Cd6Te3S2Se (Cm)
functional: optB88-vdW
remark: doubtful: it includes the strain energy of another functional's geometry
energy of mixing from Cd6S5Se and Cd6Te5Se in the P31m structure: 16.09 meV/atom